Task: estimate the r2SCAN result for Y2Mn7B3 [P6/mmm].
Answer: volume magnetization μ_0M 0.78 T and spin polarization at the Fermi level -55 %